Computed values

cubic yttrium oxide [Ia$\bar{3}$, #206], hafnium-on-yttrium substitution, -1 charge state, on the yttrium site with 6 oxygen neighbors between 2.25 and 2.33 Å by r2SCAN (remark: such values missed their lab check, which had only other elements) → initial-state Y 3d binding-energy shift from the perfect crystal (one atom 3.4 Å from the defect's centre) -0.17 eV, initial-state Y 3d binding-energy shift from the perfect crystal (one atom 3.5 Å from the defect's centre, the 4th highest in value of 4 sorts there) -0.46 eV, initial-state Y 3d binding-energy shift from the perfect crystal (one atom 3.5 Å from the defect's centre, the 3rd highest in value of 4 sorts there) -0.39 eV, initial-state Y 3d binding-energy shift from the perfect crystal (one atom 3.5 Å from the defect's centre, the 2nd highest in value of 4 sorts there) -0.28 eV, initial-state Y 3d binding-energy shift from the perfect crystal (mean over 2 atoms 3.5 Å from the defect's centre, the highest in value of 4 sorts there) -0.15 eV, initial-state Y 3d binding-energy shift from the perfect crystal (one atom 3.6 Å from the defect's centre) -0.35 eV